Calculated properties

1. AgMgPd2 (P4/mmm): AM05 formation energy -0.42 eV/atom
2. MnTe2 (R-3m): PBEsol+DMFT largest lasting moment of a d shell in the paramagnet 3.298 μB, largest instantaneous moment of a d shell 3.497 μB
3. Cu8SnGe (P422), +1% uniaxial strain along [110]: PBEsol+SOC volume 13.9 Å³/atom
4. CoFe4In2 (R-3m): WC density of states within about 0.2 eV of the Fermi level 0.649 states/eV per atom, spin polarisation near the Fermi level -16.94 %, largest spin moment on one atom 2.389 μB
5. HfO3 (Cmcm): optB88-vdW theoretical band gap 2.90 eV
6. C10H4Cl2N4Se4 (P21/c): HSE06+D3 theoretical band gap 2.18 eV
7. trizirconium tetranitride (Zr3N4) (Pnma): DFT-HSE06 formation energy -1.69 eV/atom
8. FeMn3Pd3 (Cm): DFT-PBEsol (remark: not the ground state) net magnetic moment 2.14 μB/atom